Simulation summary

At the r²SCAN-D4//ωB97X-D3(BJ) level, gaseous WMe3 (name: trimethyltungsten) (remark: the doublet is spin-contaminated, so the true gap may differ much) shows an electronic energy of the doublet relative to the quartet of 0.45 eV.
At the PBE0-D3(BJ)//ωB97X-D3(BJ) level, gaseous IrCl3(OH) (name: trichloro(hydroxo)iridium) shows an electronic energy of the doublet relative to the quartet of 0.27 eV.
At the r²SCAN-D4//ωB97X-D3(BJ) level, gaseous TaClBr (name: bromochlorotantalum) (remark: the doublet is spin-contaminated, so the true gap may differ much; a ground state's spin is unsure) shows an electronic energy of the doublet relative to the quartet of 0.16 eV.
According to B2GP-PLYP-D3(BJ)//ωB97X-D3(BJ), gaseous OsO⁻ (quartet, anion of: osmium monoxide) (remark: the doublet is spin-contaminated, so the true gap may differ much) has an electronic energy of the doublet relative to the quartet of 0.51 eV.
At the ωB97M-V//ωB97X-D3(BJ) level, gaseous Co(acac)⁻ (quartet, anion of: (acetylacetonato)cobalt) (remark: the doublet is spin-contaminated, so the true gap may differ much) shows an electronic energy of the doublet relative to the quartet of 0.34 eV.
According to ωB97M-V//ωB97X-D3(BJ), gaseous Rh(NMe2)⁺ (quartet, cation of: (dimethylamido)rhodium) (remark: the doublet is spin-contaminated, so the true gap may differ much; a ground state's spin is unsure) has an electronic energy of the doublet relative to the quartet of 0.09 eV.
At the B2GP-PLYP-D3(BJ)//ωB97X-D3(BJ) level, gaseous Mo(iPrCp)H2 (name: dihydrido(isopropylcyclopentadienyl)molybdenum) shows an electronic energy of the doublet relative to the quartet of 0.12 eV.
At the ωB97M-V//ωB97X-D3(BJ) level, gaseous Mo(iPrCp)2⁺ (quartet, cation of: bis(isopropylcyclopentadienyl)molybdenum) shows an electronic energy of the doublet relative to the quartet of 0.25 eV.
According to B2GP-PLYP-D3(BJ)//ωB97X-D3(BJ), gaseous Ir(acac)⁻ (quartet, anion of: (acetylacetonato)iridium) (remark: a ground state's spin is unsure) has an electronic energy of the doublet relative to the quartet of 0.23 eV.
At the PBE0-D3(BJ)//ωB97X-D3(BJ) level, gaseous RuI(CO) (name: carbonyliodoruthenium) (remark: a ground state's spin is unsure) shows an electronic energy of the doublet relative to the quartet of 0.08 eV.
According to r²SCAN-D4//ωB97X-D3(BJ), gaseous VO(OMe)⁻ (quartet, anion of: methoxooxovanadium) (remark: the doublet is spin-contaminated, so the true gap may differ much) has an electronic energy of the doublet relative to the quartet of 0.40 eV.
At the B2GP-PLYP-D3(BJ)//ωB97X-D3(BJ) level, gaseous Rh(MeCp)⁻ (quartet, anion of: (methylcyclopentadienyl)rhodium) (remark: the doublet is spin-contaminated, so the true gap may differ much) shows an electronic energy of the doublet relative to the quartet of 0.36 eV.
At the r²SCAN-D4//ωB97X-D3(BJ) level, gaseous MoCl3(NMe2)⁻ (quartet, anion of: trichloro(dimethylamido)molybdenum) shows an electronic energy of the doublet relative to the quartet of 0.62 eV.
According to ωB97M-V//ωB97X-D3(BJ), gaseous RuCl2(OH) (name: dichloro(hydroxo)ruthenium) (remark: a ground state's spin is unsure) has an electronic energy of the doublet relative to the quartet of 0.11 eV.
At the B2GP-PLYP-D3(BJ)//ωB97X-D3(BJ) level, gaseous CoS (name: cobalt monosulfide) (remark: the doublet is spin-contaminated, so the true gap may differ much) shows an electronic energy of the doublet relative to the quartet of 0.13 eV.
At the ωB97M-V//ωB97X-D3(BJ) level, gaseous RhCl2 (name: rhodium dichloride) (remark: the doublet is spin-contaminated, so the true gap may differ much) shows an electronic energy of the doublet relative to the quartet of 0.45 eV.
At the PBE0-D3(BJ)//ωB97X-D3(BJ) level, gaseous MoCl3(NH2)⁻ (quartet, anion of: amidotrichloromolybdenum) (remark: the doublet is spin-contaminated, so the true gap may differ much) shows an electronic energy of the doublet relative to the quartet of 0.59 eV.
According to r²SCAN-D4//ωB97X-D3(BJ), gaseous Fe(CO)3(NH3)⁺ (quartet, cation of: amminetricarbonyliron) (remark: a ground state's spin is unsure) has an electronic energy of the doublet relative to the quartet of -0.24 eV.
According to B2GP-PLYP-D3(BJ)//ωB97X-D3(BJ), gaseous Mo(Me-amd)2⁺ (quartet, cation of: bis(N,N'-dimethylacetamidinato)molybdenum) (remark: the doublet is spin-contaminated, so the true gap may differ much) has an electronic energy of the doublet relative to the quartet of 0.33 eV.
At the PBE0-D3(BJ)//ωB97X-D3(BJ) level, gaseous RhCl2Br⁺ (quartet, cation of: bromodichlororhodium) (remark: a ground state's spin is unsure) shows an electronic energy of the doublet relative to the quartet of 0.22 eV.
According to ωB97M-V//ωB97X-D3(BJ), gaseous FeH2(CO)4⁺ (quartet, rearranged, cation of: tetracarbonyldihydridoiron) (remark: a ground state's spin is unsure) has an electronic energy of the doublet relative to the quartet of 0.13 eV.
At the ωB97M-V//ωB97X-D3(BJ) level, gaseous Ru(O)H (name: hydridooxoruthenium) (remark: the doublet is spin-contaminated, so the true gap may differ much) shows an electronic energy of the doublet relative to the quartet of 0.33 eV.
At the r²SCAN-D4//ωB97X-D3(BJ) level, gaseous Os(OH)2⁻ (quartet, anion of: dihydroxoosmium) (remark: the doublet is spin-contaminated, so the true gap may differ much) shows an electronic energy of the doublet relative to the quartet of 0.35 eV.
According to ωB97M-V//ωB97X-D3(BJ), gaseous Pd(OH)2⁺ (quartet, cation of: dihydroxopalladium) (remark: the doublet is spin-contaminated, so the true gap may differ much) has an electronic energy of the doublet relative to the quartet of 0.19 eV.
At the r²SCAN-D4//ωB97X-D3(BJ) level, gaseous Mo(OMe)3 (name: trimethoxomolybdenum) shows an electronic energy of the doublet relative to the quartet of 0.53 eV.
According to B2GP-PLYP-D3(BJ)//ωB97X-D3(BJ), gaseous RuCl3(OH)⁻ (quartet, anion of: trichloro(hydroxo)ruthenium) has an electronic energy of the doublet relative to the quartet of 0.58 eV.
At the ωB97M-V//ωB97X-D3(BJ) level, gaseous TiI2⁻ (quartet, anion of: titanium diiodide) (remark: a ground state's spin is unsure) shows an electronic energy of the doublet relative to the quartet of 0.09 eV.
At the ωB97M-V//ωB97X-D3(BJ) level, gaseous TaBr⁺ (quartet, cation of: tantalum monobromide) (remark: the doublet is spin-contaminated, so the true gap may differ much) shows an electronic energy of the doublet relative to the quartet of 0.23 eV.
According to B2GP-PLYP-D3(BJ)//ωB97X-D3(BJ), gaseous RuOF2⁺ (quartet, cation of: difluorooxoruthenium) (remark: a ground state's spin is unsure) has an electronic energy of the doublet relative to the quartet of 0.17 eV.
At the PBE0-D3(BJ)//ωB97X-D3(BJ) level, gaseous WCl(NH2)⁺ (quartet, cation of: amidochlorotungsten) (remark: the doublet is spin-contaminated, so the true gap may differ much) shows an electronic energy of the doublet relative to the quartet of 0.61 eV.
According to ωB97M-V//ωB97X-D3(BJ), gaseous ReBr4 (name: rhenium tetrabromide) has an electronic energy of the doublet relative to the quartet of 0.20 eV.
According to PBE0-D3(BJ)//ωB97X-D3(BJ), gaseous Ti(OiPr) (name: isopropoxotitanium) (remark: the doublet is spin-contaminated, so the true gap may differ much; a ground state's spin is unsure) has an electronic energy of the doublet relative to the quartet of 0.18 eV.